Simulation summary

Formula  Space group  Theory  Formation energy [eV per atom]
Ti10VSb5  I422  DFT-r2SCAN  -0.51
Ta2NbIr  No. 225  DFT-r2SCAN  -0.45
Ca5Te3O14  No. 64  DFT-r2SCAN  -2.27
Co6ZnAl5  No. 65  DFT-r2SCAN  -0.43
Sc3Ag4Si4  No. 71  DFT-r2SCAN  -0.40
CaLaSb  No. 139  r2SCAN+rVV10  -1.08
Ba4Zn3In  No. 25  DFT-r2SCAN  -0.27
HgPtCl6  No. 15  r2SCAN+rVV10  -0.72